DFT results

## BaO3Sc in Pm-3m, cubic
Meep, on r2SCAN results
WGP ER (λ = 365 nm): 0.0 dB
wire-grid transmission for the passed polarisation at 365 nm: 96 %

## CdSb-type zinc monoarsenide
r2SCAN+rVV10 results
enthalpy of formation: -0.2 eV atom⁻¹

## ErNi2P2 in I4/mmm, tetragonal
DFT (r2SCAN) results
enthalpy of formation: -1.1 eV atom⁻¹

## Bi3Lu4Te in Pm-3m, cubic, spin-orbit: if heavy
the bands' velocities (r2SCAN, with PBEsol's spin-orbit correction) results
Drude plasma frequency from r2SCAN, SOC-corrected where applicable: 3.48 eV

## Ge2OSi6Y in R-3m, rhombohedral, (0001) slab
DFT (r2SCAN) results
specific surface energy: 1.1 J m⁻²

## Li2MgSn2Te4 in R-3m
r2SCAN+rVV10 results
mean atomic volume: 28 Å³/atom

## Ag3O12Sc2V3 in Ia-3d, cubic
DFT (r2SCAN) results
density ρ: 4.92 g/cm3
signed distance to the hull of all other phases (positive above): 16 meV atom⁻¹
cohesion energy: 5.61 eV atom⁻¹

## Ru3ScTi2 in Cmmm, orthorhombic
DFT (r2SCAN) results
r2SCAN electron-phonon resistivity at room temperature in the lowest-resistivity direction, including any SOC correction: 3.79 micro-ohm cm

## K2Mo2O8Zn in P-4, tetragonal
r2SCAN+rVV10 results
modulus of elasticity in shear: 9 GPa
Young's modulus E: 25 GPa

## B6Re2Ru in Cmcm, orthorhombic
DFT-LDA results
TDDFT reflectance at 58.4 nm: 40.8 %
TDDFT reflectance at 30.4 nm: 0.95 %
TDDFT absorption depth at 58.4 nm: 5.5 nm
TDDFT absorption depth at 30.4 nm: 35.6 nm

## Mg3CdTe4 in P-4m2
DFT (r2SCAN) results
electronic part of the relative permittivity (εel): 5.47

## L12 GeNi3 in Pm-3m, cubic
r2SCAN, at 300 K with vibrations results
mean atomic volume at room temperature (r²SCAN, lattice vibrations included): 11.16 Å³/atom

## Cd2HgSe4Zn in Pmn21, orthorhombic, temperature: 300
r2SCAN+rVV10 results
LTC in the direction of easiest heat flow at room temperature from the phonon Boltzmann equation at the r2SCAN level: 1.30 W m⁻¹ K⁻¹
isotope-pure κph at room temperature, averaged over directions (BTE, r2SCAN): 1.20 W m⁻¹ K⁻¹
r2SCAN+rVV10 four-phonon scattering fraction for heat-carrying modes at room temperature: 32 %
κ-weighted median phonon MFP (r2SCAN, BTE, 300 K): 27.4 nm
a-axis lattice thermal conductivity at room temperature (r2SCAN, phonon BTE): 1.30 W m⁻¹ K⁻¹
κ_lat,b (300 K, BTE, r2SCAN): 1.06 W m⁻¹ K⁻¹

## CdHgMg2S4 in Pmn21, orthorhombic, temperature: 300
DFT (r2SCAN) results
isotope-pure κph at room temperature, averaged over directions (BTE, r2SCAN): 2.98 W m⁻¹ K⁻¹
four-phonon scattering fraction for heat-carrying modes at room temperature from the Boltzmann transport equation with r2SCAN: 19.2 %
κ-weighted median phonon MFP (r2SCAN, BTE, 300 K): 72.6 nm

## CoTaZn2 in Fm-3m, cubic
DFT (r2SCAN) results
total magnetic moment per atom: 0.0 μB/atom

## As3B21BeSi3 in P1, triclinic, (010) slab
r2SCAN+rVV10 results
specific surface energy: 2.1 J m⁻²